Simulation summary

Q: What does HSE06+D3 give for orthorhombic Lu2Sc2S4Br3Cl in #42?
A: The highest zone-centre vibration of the computed cell is 355.6 cm⁻¹ and the energy of mixing from LuScS2Br2 and LuScS2Cl2 in the Pmm2 structure is 2.520 meV/atom.

Q: What does HSE give for triclinic Cd4Hg2S4TeSe in #1?
A: The highest zone-centre vibration of the computed cell is 281.1 cm⁻¹ and the energy of mixing from Cd2HgS2Te and Cd2HgS2Se in the Cm structure is 2.325 meV/atom.

Task: estimate the r²SCAN result for monoclinic Na3Ir3Se5S in #8.
Answer: highest zone-centre vibration of the computed cell 301.2 cm⁻¹ and energy of mixing from NaIrS2 and NaIrSe2 in the R-3m structure 5.739 meV/atom

Q: What does HSE give for triclinic InFeCl6 in #2?
A: The highest zone-centre vibration of the computed cell is 320.2 cm⁻¹.

Task: estimate the PET-MAD-S 1.6 (machine-learned potential) result for orthorhombic HfTiWCu in #44.
Answer: highest zone-centre vibration of the computed cell 251.2 cm⁻¹

Task: estimate the HSE06+D3 result for triclinic In2IClBr4 in #1.
Answer: highest zone-centre vibration of the computed cell 243.0 cm⁻¹ and energy of mixing from InClBr2 and InIBr2 in the Cm structure 0.071 meV/atom

Q: What does PET-OMAD-S (machine-learned potential) give for Li2HfIn3 in P4/mmm?
A: The highest zone-centre vibration of the computed cell is 344.6 cm⁻¹.

Task: estimate the r²SCAN result for tetragonal Al2SbBi in #115.
Answer: highest zone-centre vibration of the computed cell 330.3 cm⁻¹

Q: What does DFT-LDA give for tetragonal KGaTe2 in #140?
A: The highest zone-centre vibration of the computed cell is 232.4 cm⁻¹.

Task: estimate the HSE result for orthorhombic MgCd2ZnTe4 in #25.
Answer: highest zone-centre vibration of the computed cell 251.1 cm⁻¹ and energy of mixing from Cd3ZnTe4 and Mg3ZnTe4 in the Pmm2 structure 0.404 meV/atom

Q: What does GGA-PBEsol give for ST12 silicon?
A: The highest zone-centre vibration of the computed cell is 507.0 cm⁻¹.

Task: estimate the r²SCAN result for monoclinic Sr3CaSiGeO8 in #5.
Answer: highest zone-centre vibration of the computed cell 888.4 cm⁻¹ and energy of mixing from Sr4SiGeO8 and Ca4SiGeO8 in the F222 structure 9.081 meV/atom

Task: estimate the SevenNet-l3i5 (machine-learned potential) result for cubic CsTaF3 in #221 (using the CsVF3 cell parameters).
Answer: highest zone-centre vibration of the computed cell 458.3 cm⁻¹

Q: What does GGA-PBEsol give for Li2SOH2 in Pmn21 (remark: doubtful: two programs disagree under PBEsol)?
A: The highest zone-centre vibration of the computed cell is 3576 cm⁻¹.

Task: estimate the r²SCAN result for tetragonal BeAgAuGeO4 in #82.
Answer: highest zone-centre vibration of the computed cell 806.9 cm⁻¹

Task: estimate the SevenNet-0 (machine-learned potential) result for Sr3OS2 in P-3m1.
Answer: highest zone-centre vibration of the computed cell 298.7 cm⁻¹